DFT results

Task: estimate the PET-MAD-S 1.6 (machine-learned potential) result for Y8C3NSe4 (R-3m).
Answer: stiffness matrix element C44 82.02 GPa and νH 0.188

Task: estimate the Stillinger-Weber (force field) result for tetragonal ordered Cd0.75Zn0.25Se (No. 121).
Answer: stiffness matrix element C44 36.10 GPa, νH 0.268, polycrystalline longitudinal elastic wave velocity vl 4.180 km s⁻¹, polycrystalline shear wave velocity 2.352 km s⁻¹ and θD^el 261.7 K

Q: What does MEAM (force field) give for VPt7 (I4/mmm)?
A: The stiffness matrix element C44 is 94.10 GPa, the νH is 0.367, the polycrystalline longitudinal elastic wave velocity vl is 4.456 km s⁻¹, the polycrystalline shear wave velocity is 2.039 km s⁻¹ and the θD^el is 278.9 K.

Q: What does PET-OMat-S (machine-learned potential) give for trigonal Co3Fe2Ge (No. 164)?
A: The stiffness matrix element C44 is 61.48 GPa, the νH is 0.313, the polycrystalline longitudinal elastic wave velocity vl is 5.545 km s⁻¹, the polycrystalline shear wave velocity is 2.891 km s⁻¹ and the θD^el is 424.6 K.

Task: estimate the MEAM (force field) result for tetragonal CuCo3 (No. 123).
Answer: stiffness matrix element C44 84.82 GPa, νH 0.315, polycrystalline longitudinal elastic wave velocity vl 5.747 km s⁻¹, polycrystalline shear wave velocity 2.987 km s⁻¹ and θD^el 443.0 K

Task: estimate the PET-MAD-S 1.6 (machine-learned potential) result for tetragonal Ga2ZnIr3 (No. 123).
Answer: stiffness matrix element C44 94.20 GPa, νH 0.301, polycrystalline longitudinal elastic wave velocity vl 4.666 km s⁻¹, polycrystalline shear wave velocity 2.488 km s⁻¹ and θD^el 346.2 K

Task: estimate the MACE-MPA-0 (machine-learned potential) result for rhombohedral Mo5Ta2 (No. 166).
Answer: stiffness matrix element C44 139.8 GPa, νH 0.338, polycrystalline longitudinal elastic wave velocity vl 6.099 km s⁻¹, polycrystalline shear wave velocity 3.015 km s⁻¹ and θD^el 397.3 K

Q: What does EAM (force field) give for tetragonal Cu2AgPt (No. 139) (remark: doubtful: it relaxed to a cell whose proportions differ from the given one's by over 8%)?
A: The stiffness matrix element C44 is 78.06 GPa, the νH is 0.357, the polycrystalline longitudinal elastic wave velocity vl is 3.911 km s⁻¹, the polycrystalline shear wave velocity is 1.843 km s⁻¹ and the θD^el is 259.2 K.

Task: estimate the PET-OMat-S (machine-learned potential) result for trigonal MnHf2Ba3O9 (No. 164).
Answer: stiffness matrix element C44 102.9 GPa, νH 0.227, polycrystalline longitudinal elastic wave velocity vl 6.132 km s⁻¹, polycrystalline shear wave velocity 3.644 km s⁻¹ and θD^el 499.4 K

Q: What does PET-OMat-S (machine-learned potential) give for tetragonal AgZr5 (No. 123)?
A: The stiffness matrix element C44 is 55.20 GPa, the νH is 0.327, the polycrystalline longitudinal elastic wave velocity vl is 4.412 km s⁻¹, the polycrystalline shear wave velocity is 2.236 km s⁻¹ and the θD^el is 265.3 K.

Task: estimate the HSE06 result for rhombohedral CrRbSe2 (No. 160).
Answer: stiffness matrix element C44 25.43 GPa, maximum local spin moment 3.224 Bohr magnetons, νH 0.242, polycrystalline longitudinal elastic wave velocity vl 4.164 km s⁻¹, polycrystalline shear wave velocity 2.429 km s⁻¹ and θD^el 274.8 K

Q: What does SevenNet-l3i5 (machine-learned potential) give for trigonal Co2Rh7 (No. 162) (remark: not the ground state)?
A: The stiffness matrix element C44 is 91.11 GPa, the νH is 0.303, the polycrystalline longitudinal elastic wave velocity vl is 5.489 km s⁻¹, the polycrystalline shear wave velocity is 2.919 km s⁻¹ and the θD^el is 407.0 K.

Task: estimate the MACE-MPA-0 (machine-learned potential) result for tetragonal ordered Mg0.5Cd0.25Zn0.25Se (No. 121).
Answer: stiffness matrix element C44 26.14 GPa, νH 0.327, polycrystalline longitudinal elastic wave velocity vl 4.099 km s⁻¹, polycrystalline shear wave velocity 2.080 km s⁻¹ and θD^el 231.5 K

Task: estimate the PET-MAD-S 1.6 (machine-learned potential) result for hexagonal Cu3Rh3Ir (No. 176).
Answer: stiffness matrix element C44 63.83 GPa, νH 0.332, polycrystalline longitudinal elastic wave velocity vl 4.984 km s⁻¹, polycrystalline shear wave velocity 2.500 km s⁻¹ and θD^el 354.8 K

Task: estimate the GGA-PBEsol result for cubic InCuAuY (No. 216).
Answer: stiffness matrix element C44 39.08 GPa, νH 0.370, polycrystalline longitudinal elastic wave velocity vl 3.743 km s⁻¹, polycrystalline shear wave velocity 1.699 km s⁻¹ and θD^el 213.5 K

Task: estimate the GGA-PBEsol result for CaPdBN (P4/nmm).
Answer: stiffness matrix element C44 62.30 GPa, νH 0.271, polycrystalline longitudinal elastic wave velocity vl 6.516 km s⁻¹, polycrystalline shear wave velocity 3.652 km s⁻¹ and θD^el 512.2 K